{"compound": "α-cristobalite SiO₂(101) surface with 4.9 single silanol groups per nm²", "system": "band of the rock of CH3 bonded to Si (the highest in wavenumber of 3 such; 3 modes per cell) at the reacting site before the step O-SiMe3* + BCl3 → O-BCl2* + SiMe3Cl (earlier: SiMe3(NMe2) binds at O-H and loses NMe2 as HNMe2), lateral cell size 1.6 nm²", "method": "DFT (PBEsol)", "remark": "not checked against measurements", "IR intensity per cell with the field normal to the surface [km/mol]": 32}